Calculated properties

Task: estimate the r2SCAN+rVV10 result for triclinic C₁₅H₁₀ClFO [P-1].
Answer: distance to the next valence band 0.22 eV

Task: estimate the r2SCAN+rVV10 result for tetragonal Tl₃ZnCl₅ [I4/mcm].
Answer: distance to the next valence band 0.00 eV

Task: estimate the r2SCAN+rVV10 result for triclinic C₁₃H₁₆Br₂Zr [P-1].
Answer: distance to the next valence band 0.00 eV

Task: estimate the DFT-r2SCAN result for cubic BaSrHgSn [F-43m].
Answer: distance to the next valence band 0.53 eV

Task: estimate the DFT-r2SCAN result for trigonal HgScNpO₆ [P312].
Answer: distance to the next valence band 0.26 eV

Q: What does DFT-r2SCAN give for monoclinic LiZrO(PO₄) [C2/c]?
A: The distance to the next valence band is 0.09 eV.

Task: estimate the DFT-r2SCAN result for tetragonal Li₂MgZrO₄ [I-4m2].
Answer: distance to the next valence band 0.39 eV

Q: What does DFT-r2SCAN give for rhombohedral K₃Cu₃P₂ [R-3m]?
A: The distance to the next valence band is 0.00 eV.

Q: What does r2SCAN+rVV10 give for orthorhombic ordered BaSe₀.₂₅S₀.₇₅ [Cmmm]?
A: The distance to the next valence band is 0.00 eV.

Q: What does r2SCAN+rVV10 give for tetragonal Cs₂Ag₂ZrS₄ [P4₂/mcm]?
A: The distance to the next valence band is 0.00 eV.

Task: estimate the r2SCAN+rVV10 result for orthorhombic Rb₂KVS₄ [Pmmn].
Answer: distance to the next valence band 0.00 eV

Task: estimate the DFT-r2SCAN result for monoclinic Y₂Ag₃BiS₆ [C2/m].
Answer: distance to the next valence band 0.48 eV